φ-AgIn2 in I4/mcm, Cd substituting for Ag, 25% Cd | vdW-DF3-opt1 | density of states N(E) averaged over approximately E_F ± 0.4 eV 0.394 states/eV per atom